{"compound": "the gas-phase dissociative ionization e⁻ + TaH2Cl → TaH2⁺ + Cl + 2 e⁻", "method": "PBE0-D3(BJ)//ωB97X-D3(BJ)", "remark": "not checked against measurements", "thermochemical threshold energy at 0 K [eV]": 12.65}
{"compound": "V_O in amorphous In-Ga-Zn-O (In:Ga:Zn = 1:2:1 at. ratio)", "system": "structure 7, 171 atoms per cell", "method": "hybrid DFT (HSE06)", "remark": "a learned potential made the glass; not checked against measurements; the RPA puts such levels lower in energy", "transition level below conduction band (+2/0, between each charge's most stable site) [eV]": -0.15}
{"compound": "gaseous [MoCl5]2", "method": "r2SCAN-D4//PBE0-D3(BJ)", "remark": "a ground state's spin is unsure", "energy of the broken-symmetry singlet relative to the triplet [kJ/mol]": 0.9}
{"compound": "isolated ZrO2(111) slab of 5 cation planes built from the cubic P-43m phase", "system": "at -1.5% biaxial strain, bare, held to its symmetry", "method": "r2SCAN+rVV10", "remark": "not checked against measurements; keeps its phase only while its symmetry is held", "mean bond length of O bound to 3 cations (at the polarization's positive face) [Å]": 2.21, "mean Bader charge of O bound to 3 cations (at the polarization's positive face) [e]": -1.34, "mean bond length of O bound to 4 cations (at the polarization's positive face) [Å]": 2.19, "mean Bader charge of O bound to 4 cations (at the polarization's positive face) [e]": -1.35}
{"compound": "zinc blende ZnO with Cd on 16.7% of the cation sites", "system": "stress-free, one quasi-random Zn40Cd8O48 cell", "method": "r2SCAN+rVV10", "remark": "not checked against measurements", "energy relative to the wurtzite phase [meV per formula unit]": 18.3}
{"compound": "gaseous NiS", "system": "name: nickel monosulfide", "method": "ωB97M-V//ωB97X-D3(BJ)", "remark": "a ground state's spin is unsure; not a one-electron transition, so may not be a spectrum's first strong band", "change in the anion's energy on relaxing from the neutral's geometry [eV]": -0.02}
{"compound": "gaseous IO2", "system": "name: iodine dioxide", "method": "CCSD(T)//ωB97X-D3(BJ)", "remark": "not checked against measurements", "vertical ionization energy [eV]": 10.03, "adiabatic ionization energy [eV]": 10.02, "vertical electron affinity [eV]": 2.32, "adiabatic electron affinity [eV]": 2.55, "anion vertical detachment energy [eV]": 2.56}
{"compound": "bare W(110)", "system": "reaction [C4H10O3P]H* + MoO2Cl2 → [C4H10O3P]MoOCl2(OH)* at a full inhibitor layer of butylphosphonic acid (bound by BuPO3H2 → PC4H10O3* + ½ H2; 5.4 per nm²), 1.48 nm² cell, gas at 10 Pa", "method": "transition-state theory on rev-vdW-DF2//r2SCAN+rVV10", "remark": "not checked against measurements; the adsorbed precursor is ionized, so this holds only at about one per cell; with estimated vibrations", "Arrhenius activation energy of the reaction from the adsorbed state (400 °C) [eV]": 0.98, "log10 of the rate constant of the reaction from the adsorbed state in s⁻¹ (400 °C)": 4.3, "log10 of the forward rate per site in s⁻¹, ignoring the reverse reaction (400 °C)": -2.2}